Computed values

With r2SCAN, we obtain for monoclinic CsNpV2O8 (C2/m, #12) a valence band effective density of states N_v at 300 K of 2.4e+20 cm⁻³, a splitting between the top valence band and the next same-spin band of 0.47 eV and an energy offset to the valence-band maximum of the other spin channel of 1.66 eV.

Calculations on tetragonal Sc2Pd6B (P4/mmm, #123) with r2SCAN yield a principal EFG component V_zz at the Sc site of 0.54 ×10²¹ V/m², a η_Q(Sc) of 0.00, an unsigned quadrupole coupling constant (QCC) of Sc of 2.85 MHz, a position of the highest-frequency peak in the scandium NQR spectrum of 0.610 MHz and a principal EFG component V_zz at the B site of -0.01 ×10²¹ V/m².

Calculations on hexagonal Y3Mg3CuGa2 (P-62m, #189) with r2SCAN yield a principal EFG component V_zz at the Cu site of 0.64 ×10²¹ V/m², a η_Q(Cu) of 0.00, an unsigned quadrupole coupling constant (QCC) of Cu of 3.41 MHz, a position of the highest-frequency peak in the copper NQR spectrum of 1.71 MHz, a principal EFG component V_zz at the Ga site of -4.39 ×10²¹ V/m² and a η_Q(Ga) of 0.00.

Calculations on monoclinic Ca2Rh2In3 (C2/m, #12) with r2SCAN (remark: metallic, and in good metals electrons carry most of the heat) yield a B/G of 2.37, a longitudinal acoustic velocity of 4.10 km/s, a transverse speed of sound of 2.13 km/s, an average sound speed v_avg of 2.38 km/s, a Debye temperature (Θ_D) of 252 K and a lower limit of lattice thermal conductivity of 0.59 W/(m·K).

With HSE06, we obtain for monoclinic Tl3Pb2CrSe6 (C2/m, #12) a calculated energy band gap of 0.0 eV.

With r2SCAN+rVV10, we obtain for monoclinic MgIn2Bi2 (Cm, #8) a second-order elastic constant C46 of -0.2 GPa.

Calculations on monoclinic NiPt2Se6 (C2/m, #12) with r2SCAN+rVV10 yield a total DOS at the Fermi energy calculated with SOC of 0.14 per eV per atom.

Calculations on trigonal NaPbLaBr6 (P-31c, #163) with r2SCAN shifted to the HSE06 gap + SOC yield a refractive index for 589 nm light polarised normal to the c axis of 2.04 and a real part of the refractive index for E ∥ c at 589 nm of 2.02.